DFT results

According to hybrid DFT (HSE06), BaSrBiTaO6 (space group R3) (remark: doubtful: it includes the strain energy of another functional's geometry) has a mixing enthalpy with respect to R-3 Ba2BiTaO6 and R-3 Sr2BiTaO6 of 3.394 meV atom⁻¹.